Calculated properties

Within r2SCAN+SOC, free carriers (electrons) in tetragonal CsN<sub>3</sub> in I4/mcm, no. 140 is found to have a Seebeck coefficient S at T = 600 K and doping concentration 1e+18 cm⁻³ of -677 μV K⁻¹, a Seebeck coefficient S at T = 600 K and doping concentration 1e+19 cm⁻³ of -480 μV K⁻¹, a Seebeck coefficient S at T = 600 K and doping concentration 1e+20 cm⁻³ of -290 μV K⁻¹ and a Seebeck coefficient S at T = 600 K and doping concentration 1e+21 cm⁻³ of -130 μV K⁻¹.

Holes in monoclinic Ga<sub>2</sub>Ge<sub>2</sub>O<sub>7</sub> in C2/m, no. 12 was studied in r2SCAN+SOC, where its Seebeck coefficient S at T = 600 K and doping concentration 1e+18 cm⁻³ equals 820 μV K⁻¹, its Seebeck coefficient S at T = 600 K and doping concentration 1e+19 cm⁻³ equals 622 μV K⁻¹, its Seebeck coefficient S at T = 600 K and doping concentration 1e+20 cm⁻³ equals 425 μV K⁻¹ and its Seebeck coefficient S at T = 600 K and doping concentration 1e+21 cm⁻³ equals 234 μV K⁻¹.

Free carriers (electrons) in monoclinic TaCl<sub>4</sub> in C2/m, no. 12 was studied in HSE06+SOC, where its Seebeck coefficient S at T = 600 K and doping concentration 1e+18 cm⁻³ equals -706 μV K⁻¹, its Seebeck coefficient S at T = 600 K and doping concentration 1e+19 cm⁻³ equals -508 μV K⁻¹, its Seebeck coefficient S at T = 600 K and doping concentration 1e+20 cm⁻³ equals -310 μV K⁻¹ and its Seebeck coefficient S at T = 600 K and doping concentration 1e+21 cm⁻³ equals -122 μV K⁻¹.

Within r2SCAN+SOC, free carriers (electrons) in monoclinic CaInF<sub>5</sub> in C2/c, no. 15 is found to have a Seebeck coefficient S at T = 600 K and doping concentration 1e+18 cm⁻³ of -528 μV K⁻¹, a Seebeck coefficient S at T = 600 K and doping concentration 1e+19 cm⁻³ of -331 μV K⁻¹, a Seebeck coefficient S at T = 600 K and doping concentration 1e+20 cm⁻³ of -150 μV K⁻¹ and a Seebeck coefficient S at T = 600 K and doping concentration 1e+21 cm⁻³ of -42 μV K⁻¹.

Holes in monoclinic AsTeSe in C2/m, no. 12 was studied in HSE06+SOC, where its Seebeck coefficient S at T = 600 K and doping concentration 1e+18 cm⁻³ equals 430 μV K⁻¹, its Seebeck coefficient S at T = 600 K and doping concentration 1e+19 cm⁻³ equals 290 μV K⁻¹, its Seebeck coefficient S at T = 600 K and doping concentration 1e+20 cm⁻³ equals 181 μV K⁻¹ and its Seebeck coefficient S at T = 600 K and doping concentration 1e+21 cm⁻³ equals 53 μV K⁻¹.

Within r2SCAN+SOC, holes in double perovskite Ba<sub>2</sub>DyNbO<sub>6</sub> is found to have a Seebeck coefficient S at T = 600 K and doping concentration 1e+18 cm⁻³ of 823 μV K⁻¹, a Seebeck coefficient S at T = 600 K and doping concentration 1e+19 cm⁻³ of 625 μV K⁻¹, a Seebeck coefficient S at T = 600 K and doping concentration 1e+20 cm⁻³ of 427 μV K⁻¹ and a Seebeck coefficient S at T = 600 K and doping concentration 1e+21 cm⁻³ of 230 μV K⁻¹.

Holes in tetragonal Pr<sub>2</sub>Ti<sub>2</sub>O<sub>5</sub>S<sub>2</sub> in I4/mmm, no. 139 was studied in r2SCAN+SOC (remark: The undoped crystal's own electrons and holes change the coefficient by 10 μV/K or more up to 10¹⁸ per cm³ at 900 K, and the second set's often at heavier doping and lower temperature too. Those values hang on the gap, and on giving electrons and holes the same relaxation time. r2SCAN usually makes a gap too narrow. In the DFT code and without spin-orbit coupling, HSE06 gives these bands a gap of 2.05 eV), where its Seebeck coefficient S at T = 600 K and doping concentration 1e+18 cm⁻³ equals 574 μV K⁻¹, its Seebeck coefficient S at T = 600 K and doping concentration 1e+19 cm⁻³ equals 377 μV K⁻¹, its Seebeck coefficient S at T = 600 K and doping concentration 1e+20 cm⁻³ equals 192 μV K⁻¹ and its Seebeck coefficient S at T = 600 K and doping concentration 1e+21 cm⁻³ equals 99 μV K⁻¹.

Within r2SCAN+SOC, holes in the valence band of antifluorite K₂PtCl₆ in Fm3̄m is found to have a Seebeck coefficient S at T = 600 K and doping concentration 1e+18 cm⁻³ of 774 μV K⁻¹, a Seebeck coefficient S at T = 600 K and doping concentration 1e+19 cm⁻³ of 576 μV K⁻¹, a Seebeck coefficient S at T = 600 K and doping concentration 1e+20 cm⁻³ of 377 μV K⁻¹ and a Seebeck coefficient S at T = 600 K and doping concentration 1e+21 cm⁻³ of 176 μV K⁻¹.

Within HSE06+SOC, holes in trigonal Ag<sub>2</sub>Hf(PO<sub>4</sub>)<sub>2</sub> in P-3, no. 147 (remark: The holes are so heavy that they may hop rather than move in bands, which the calculation assumes) is found to have a Seebeck coefficient S at T = 600 K and doping concentration 1e+18 cm⁻³ of 835 μV K⁻¹, a Seebeck coefficient S at T = 600 K and doping concentration 1e+19 cm⁻³ of 637 μV K⁻¹, a Seebeck coefficient S at T = 600 K and doping concentration 1e+20 cm⁻³ of 438 μV K⁻¹ and a Seebeck coefficient S at T = 600 K and doping concentration 1e+21 cm⁻³ of 239 μV K⁻¹.

Electrons in monazite-type BiPO4 in P21/c was studied in HSE06+SOC, where its Seebeck coefficient S at T = 600 K and doping concentration 1e+18 cm⁻³ equals -686 μV K⁻¹, its Seebeck coefficient S at T = 600 K and doping concentration 1e+19 cm⁻³ equals -488 μV K⁻¹, its Seebeck coefficient S at T = 600 K and doping concentration 1e+20 cm⁻³ equals -293 μV K⁻¹ and its Seebeck coefficient S at T = 600 K and doping concentration 1e+21 cm⁻³ equals -119 μV K⁻¹.

Free carriers (electrons) in orthorhombic Nb<sub>2</sub>SbO<sub>7</sub>F in Cmmm, no. 65 was studied in r2SCAN+SOC, where its Seebeck coefficient S at T = 600 K and doping concentration 1e+18 cm⁻³ equals -522 μV K⁻¹, its Seebeck coefficient S at T = 600 K and doping concentration 1e+19 cm⁻³ equals -333 μV K⁻¹, its Seebeck coefficient S at T = 600 K and doping concentration 1e+20 cm⁻³ equals -198 μV K⁻¹ and its Seebeck coefficient S at T = 600 K and doping concentration 1e+21 cm⁻³ equals -109 μV K⁻¹.

Within r2SCAN+SOC, holes in SmTe2 in P4/nmm (remark: The undoped crystal's own electrons and holes change the coefficient by 10 μV/K or more up to 10²⁰ per cm³ at 300 K, up to 10²¹ at 600 K and up to 10²¹ at 900 K, and the second set's often at heavier doping and lower temperature too. Those values hang on the overlap, and on giving electrons and holes the same relaxation time. r2SCAN can close a real gap) is found to have a Seebeck coefficient S at T = 600 K and doping concentration 1e+18 cm⁻³ of 2 μV K⁻¹, a Seebeck coefficient S at T = 600 K and doping concentration 1e+19 cm⁻³ of 2 μV K⁻¹, a Seebeck coefficient S at T = 600 K and doping concentration 1e+20 cm⁻³ of 2 μV K⁻¹ and a Seebeck coefficient S at T = 600 K and doping concentration 1e+21 cm⁻³ of 0 μV K⁻¹.

Holes in orthorhombic NaSCN in Pnma, no. 62 was studied in r2SCAN+SOC, where its Seebeck coefficient S at T = 600 K and doping concentration 1e+18 cm⁻³ equals 728 μV K⁻¹, its Seebeck coefficient S at T = 600 K and doping concentration 1e+19 cm⁻³ equals 530 μV K⁻¹, its Seebeck coefficient S at T = 600 K and doping concentration 1e+20 cm⁻³ equals 332 μV K⁻¹ and its Seebeck coefficient S at T = 600 K and doping concentration 1e+21 cm⁻³ equals 140 μV K⁻¹.

Free carriers (electrons) in trigonal Sr<sub>3</sub>Al<sub>2</sub>MoO<sub>9</sub> in P-3m1, no. 164 was studied in HSE06+SOC, where its Seebeck coefficient S at T = 600 K and doping concentration 1e+18 cm⁻³ equals -781 μV K⁻¹, its Seebeck coefficient S at T = 600 K and doping concentration 1e+19 cm⁻³ equals -583 μV K⁻¹, its Seebeck coefficient S at T = 600 K and doping concentration 1e+20 cm⁻³ equals -386 μV K⁻¹ and its Seebeck coefficient S at T = 600 K and doping concentration 1e+21 cm⁻³ equals -197 μV K⁻¹.

Holes in cubic Na<sub>3</sub>BiO<sub>3</sub> in I-43m, no. 217 was studied in HSE06+SOC (remark: The holes are so heavy that they may hop rather than move in bands, which the calculation assumes), where its Seebeck coefficient S at T = 600 K and doping concentration 1e+18 cm⁻³ equals 840 μV K⁻¹, its Seebeck coefficient S at T = 600 K and doping concentration 1e+19 cm⁻³ equals 642 μV K⁻¹, its Seebeck coefficient S at T = 600 K and doping concentration 1e+20 cm⁻³ equals 443 μV K⁻¹ and its Seebeck coefficient S at T = 600 K and doping concentration 1e+21 cm⁻³ equals 240 μV K⁻¹.

Electrons in PtSnSe in Pca21 was studied in HSE06+SOC, where its Seebeck coefficient S at T = 600 K and doping concentration 1e+18 cm⁻³ equals -498 μV K⁻¹, its Seebeck coefficient S at T = 600 K and doping concentration 1e+19 cm⁻³ equals -312 μV K⁻¹, its Seebeck coefficient S at T = 600 K and doping concentration 1e+20 cm⁻³ equals -158 μV K⁻¹ and its Seebeck coefficient S at T = 600 K and doping concentration 1e+21 cm⁻³ equals -63 μV K⁻¹.

Holes in triclinic Ag<sub>2</sub>PdSnF<sub>8</sub> in P-1, no. 2 was studied in r2SCAN+SOC (remark: The undoped crystal's own electrons and holes change the coefficient by 10 μV/K or more up to 10¹⁸ per cm³ at 900 K, and the second set's often at heavier doping and lower temperature too. Those values hang on the gap, and on giving electrons and holes the same relaxation time. r2SCAN usually makes a gap too narrow. HSE06 gives these bands a gap of 2.94 eV; The holes are so heavy that they may hop rather than move in bands, which the calculation assumes), where its Seebeck coefficient S at T = 600 K and doping concentration 1e+18 cm⁻³ equals 810 μV K⁻¹, its Seebeck coefficient S at T = 600 K and doping concentration 1e+19 cm⁻³ equals 612 μV K⁻¹, its Seebeck coefficient S at T = 600 K and doping concentration 1e+20 cm⁻³ equals 413 μV K⁻¹ and its Seebeck coefficient S at T = 600 K and doping concentration 1e+21 cm⁻³ equals 210 μV K⁻¹.

Holes in monoclinic Ba<sub>2</sub>SnSe<sub>2</sub>S<sub>2</sub> in P2<sub>1</sub>/m, no. 11 was studied in HSE06+SOC, where its Seebeck coefficient S at T = 600 K and doping concentration 1e+18 cm⁻³ equals 574 μV K⁻¹, its Seebeck coefficient S at T = 600 K and doping concentration 1e+19 cm⁻³ equals 377 μV K⁻¹, its Seebeck coefficient S at T = 600 K and doping concentration 1e+20 cm⁻³ equals 190 μV K⁻¹ and its Seebeck coefficient S at T = 600 K and doping concentration 1e+21 cm⁻³ equals 48 μV K⁻¹.

Holes in triclinic Sc<sub>2</sub>S<sub>3</sub> in P-1, no. 2 was studied in r2SCAN+SOC, where its Seebeck coefficient S at T = 600 K and doping concentration 1e+18 cm⁻³ equals 616 μV K⁻¹, its Seebeck coefficient S at T = 600 K and doping concentration 1e+19 cm⁻³ equals 419 μV K⁻¹, its Seebeck coefficient S at T = 600 K and doping concentration 1e+20 cm⁻³ equals 232 μV K⁻¹ and its Seebeck coefficient S at T = 600 K and doping concentration 1e+21 cm⁻³ equals 85 μV K⁻¹.

Free carriers (electrons) in hexagonal Ba<sub>3</sub>SrTa<sub>2</sub>O<sub>9</sub> in P6<sub>3</sub>/mmc, no. 194 was studied in r2SCAN+SOC, where its Seebeck coefficient S at T = 600 K and doping concentration 1e+18 cm⁻³ equals -722 μV K⁻¹, its Seebeck coefficient S at T = 600 K and doping concentration 1e+19 cm⁻³ equals -524 μV K⁻¹, its Seebeck coefficient S at T = 600 K and doping concentration 1e+20 cm⁻³ equals -330 μV K⁻¹ and its Seebeck coefficient S at T = 600 K and doping concentration 1e+21 cm⁻³ equals -151 μV K⁻¹.

Within r2SCAN+SOC, free carriers (electrons) in monoclinic Sm<sub>4</sub>N<sub>2</sub>S<sub>3</sub> in C2/m, no. 12 is found to have a Seebeck coefficient S at T = 600 K and doping concentration 1e+18 cm⁻³ of -645 μV K⁻¹, a Seebeck coefficient S at T = 600 K and doping concentration 1e+19 cm⁻³ of -446 μV K⁻¹, a Seebeck coefficient S at T = 600 K and doping concentration 1e+20 cm⁻³ of -248 μV K⁻¹ and a Seebeck coefficient S at T = 600 K and doping concentration 1e+21 cm⁻³ of -61 μV K⁻¹.

Within HSE06+SOC, holes in rhombohedral TlBiS<sub>2</sub> in R-3m, no. 166 is found to have a Seebeck coefficient S at T = 600 K and doping concentration 1e+18 cm⁻³ of 276 μV K⁻¹, a Seebeck coefficient S at T = 600 K and doping concentration 1e+19 cm⁻³ of 211 μV K⁻¹ and a Seebeck coefficient S at T = 600 K and doping concentration 1e+20 cm⁻³ of 140 μV K⁻¹.

Within HSE06+SOC, free carriers (electrons) in monoclinic C<sub>5</sub>H<sub>4</sub>Cl<sub>2</sub>Cu<sub>3</sub>N<sub>3</sub> in P2<sub>1</sub>/m, no. 11 is found to have a Seebeck coefficient S at T = 600 K and doping concentration 1e+18 cm⁻³ of -696 μV K⁻¹, a Seebeck coefficient S at T = 600 K and doping concentration 1e+19 cm⁻³ of -498 μV K⁻¹, a Seebeck coefficient S at T = 600 K and doping concentration 1e+20 cm⁻³ of -301 μV K⁻¹ and a Seebeck coefficient S at T = 600 K and doping concentration 1e+21 cm⁻³ of -110 μV K⁻¹.

Within r2SCAN+SOC, free carriers (electrons) in monoclinic YOF in P2<sub>1</sub>/c, no. 14 is found to have a Seebeck coefficient S at T = 600 K and doping concentration 1e+18 cm⁻³ of -513 μV K⁻¹, a Seebeck coefficient S at T = 600 K and doping concentration 1e+19 cm⁻³ of -318 μV K⁻¹, a Seebeck coefficient S at T = 600 K and doping concentration 1e+20 cm⁻³ of -146 μV K⁻¹ and a Seebeck coefficient S at T = 600 K and doping concentration 1e+21 cm⁻³ of -80 μV K⁻¹.

Free carriers (electrons) in monoclinic In<sub>2</sub>Se<sub>2</sub>S in C2/m, no. 12 was studied in r2SCAN+SOC, where its Seebeck coefficient S at T = 600 K and doping concentration 1e+18 cm⁻³ equals -408 μV K⁻¹, its Seebeck coefficient S at T = 600 K and doping concentration 1e+19 cm⁻³ equals -235 μV K⁻¹, its Seebeck coefficient S at T = 600 K and doping concentration 1e+20 cm⁻³ equals -151 μV K⁻¹ and its Seebeck coefficient S at T = 600 K and doping concentration 1e+21 cm⁻³ equals -72 μV K⁻¹.

Within r2SCAN+SOC, holes in tetragonal Ag<sub>2</sub>AlBS<sub>4</sub> in I-4, no. 82 is found to have a Seebeck coefficient S at T = 600 K and doping concentration 1e+18 cm⁻³ of 741 μV K⁻¹, a Seebeck coefficient S at T = 600 K and doping concentration 1e+19 cm⁻³ of 543 μV K⁻¹, a Seebeck coefficient S at T = 600 K and doping concentration 1e+20 cm⁻³ of 348 μV K⁻¹ and a Seebeck coefficient S at T = 600 K and doping concentration 1e+21 cm⁻³ of 169 μV K⁻¹.

Within HSE06+SOC, holes in HgBeTe2 in Cm is found to have a Seebeck coefficient S at T = 600 K and doping concentration 1e+18 cm⁻³ of 468 μV K⁻¹, a Seebeck coefficient S at T = 600 K and doping concentration 1e+19 cm⁻³ of 278 μV K⁻¹, a Seebeck coefficient S at T = 600 K and doping concentration 1e+20 cm⁻³ of 132 μV K⁻¹ and a Seebeck coefficient S at T = 600 K and doping concentration 1e+21 cm⁻³ of 55 μV K⁻¹.

Within HSE06+SOC, free carriers (electrons) in orthorhombic MgSiAsP in I2<sub>1</sub>2<sub>1</sub>2<sub>1</sub>, no. 24 is found to have a Seebeck coefficient S at T = 600 K and doping concentration 1e+18 cm⁻³ of -459 μV K⁻¹, a Seebeck coefficient S at T = 600 K and doping concentration 1e+19 cm⁻³ of -268 μV K⁻¹ and a Seebeck coefficient S at T = 600 K and doping concentration 1e+20 cm⁻³ of -127 μV K⁻¹.

Free carriers (electrons) in hexagonal CaHgSn in P6<sub>3</sub>mc, no. 186 was studied in r2SCAN+SOC (remark: The undoped crystal's own electrons and holes change the coefficient by 10 μV/K or more up to 10²¹ per cm³ at 300 K, up to 10²¹ at 600 K and up to 10²¹ at 900 K, and the second set's often at heavier doping and lower temperature too. Those values hang on the overlap, and on giving electrons and holes the same relaxation time. r2SCAN can close a real gap. HSE06 gives these bands no gap), where its Seebeck coefficient S at T = 600 K and doping concentration 1e+18 cm⁻³ equals -57 μV K⁻¹, its Seebeck coefficient S at T = 600 K and doping concentration 1e+19 cm⁻³ equals -59 μV K⁻¹, its Seebeck coefficient S at T = 600 K and doping concentration 1e+20 cm⁻³ equals -68 μV K⁻¹ and its Seebeck coefficient S at T = 600 K and doping concentration 1e+21 cm⁻³ equals -72 μV K⁻¹.

Within HSE06+SOC, electrons in LaGaOSe2 in Pca21 is found to have a Seebeck coefficient S at T = 600 K and doping concentration 1e+18 cm⁻³ of -589 μV K⁻¹, a Seebeck coefficient S at T = 600 K and doping concentration 1e+19 cm⁻³ of -392 μV K⁻¹, a Seebeck coefficient S at T = 600 K and doping concentration 1e+20 cm⁻³ of -200 μV K⁻¹ and a Seebeck coefficient S at T = 600 K and doping concentration 1e+21 cm⁻³ of -66 μV K⁻¹.

Within r2SCAN+SOC, electrons in Ag2AuAsS4 in I-4 (remark: The undoped crystal's own electrons and holes change the coefficient by 10 μV/K or more up to 10¹⁸ per cm³ at 600 K and up to 10¹⁹ at 900 K, and the second set's often at heavier doping and lower temperature too. Those values hang on the gap, and on giving electrons and holes the same relaxation time. r2SCAN usually makes a gap too narrow. HSE06 gives these bands a gap of 0.83 eV) is found to have a Seebeck coefficient S at T = 600 K and doping concentration 1e+18 cm⁻³ of -131 μV K⁻¹, a Seebeck coefficient S at T = 600 K and doping concentration 1e+19 cm⁻³ of -123 μV K⁻¹ and a Seebeck coefficient S at T = 600 K and doping concentration 1e+20 cm⁻³ of -57 μV K⁻¹.

Free carriers (electrons) in monoclinic CaSeO<sub>3</sub> in P2<sub>1</sub>/c, no. 14 was studied in HSE06+SOC, where its Seebeck coefficient S at T = 600 K and doping concentration 1e+18 cm⁻³ equals -674 μV K⁻¹, its Seebeck coefficient S at T = 600 K and doping concentration 1e+19 cm⁻³ equals -476 μV K⁻¹, its Seebeck coefficient S at T = 600 K and doping concentration 1e+20 cm⁻³ equals -280 μV K⁻¹ and its Seebeck coefficient S at T = 600 K and doping concentration 1e+21 cm⁻³ equals -113 μV K⁻¹.